rev-vdW-DF2 run on Mg₂CuGeO₄ (space group Cm) finished: ⟨d⟩ from the Cu site to its 5 NNs = 2.180 Å